{"formula": "GaInYSc", "sg": "No. 99", "case": "cell parameters taken from LaYInGa", "xc": "HISS+SOC", "calculated band gap Eg [eV]": 0.00}
{"formula": "SnCd", "sg": "No. 221", "case": "cell parameters taken from InSn", "xc": "PBEsol+SOC", "calculated band gap Eg [eV]": 0.00}
{"formula": "In2Pd4Mg3", "sg": "No. 164", "xc": "HSE06", "calculated band gap Eg [eV]": 0.00}
{"formula": "NiZnP", "sg": "No. 129", "xc": "PBEsol", "calculated band gap Eg [eV]": 0.00}
{"formula": "InAgSb2", "sg": "No. 25", "xc": "HSE06", "remark": "doubtful: it relaxed to a cell whose proportions differ from the given one's by over 8%", "calculated band gap Eg [eV]": 0.00}
{"formula": "ordered In0.5Ga0.5P", "sg": "No. 65", "case": "pressure: 6 GPa", "xc": "B1WC", "calculated band gap Eg [eV]": 1.91, "measured": "In0.5Ga0.5P (alloy, F-43m) at ambient pressure: band gap 1.85 eV (direct)"}
{"formula": "In2O3 (diindium trioxide)", "sg": "No. 12", "xc": "optB86b-vdW", "calculated band gap Eg [eV]": 0.67, "measured": "In2O3 (cubic, Ia-3): band gap 2.6 eV (indirect, forbidden)"}
{"formula": "AuRb2I", "sg": "No. 225", "xc": "rSCAN", "calculated band gap Eg [eV]": 3.21}
{"formula": "MoTi3CN", "sg": "Amm2", "xc": "HSE06", "calculated band gap Eg [eV]": 0.00}
{"formula": "LaYO3 (lanthanum yttriate)", "sg": "No. 11", "xc": "B3LYP", "calculated band gap Eg [eV]": 4.67}
{"formula": "AgZnInSe3", "sg": "P1", "xc": "HSE06", "calculated band gap Eg [eV]": 0.94}
{"formula": "Co6RuFe2La3", "sg": "No. 12", "xc": "HSE12", "calculated band gap Eg [eV]": 0.00}
{"formula": "In2AuTi", "sg": "No. 123", "case": "[001] axis strained uniaxially by -3.6%", "xc": "HSE06", "calculated band gap Eg [eV]": 0.00}
{"formula": "Cu2TiSi", "sg": "No. 123", "xc": "HSE06", "remark": "doubtful: it relaxed to a cell whose proportions differ from the given one's by over 8%", "calculated band gap Eg [eV]": 0.00}
{"formula": "CoNbTa", "sg": "No. 69", "xc": "HSE12s+SOC", "calculated band gap Eg [eV]": 0.00}
{"formula": "In5N4", "sg": "R-3m", "xc": "r²SCAN+D3(BJ)", "calculated band gap Eg [eV]": 0.00}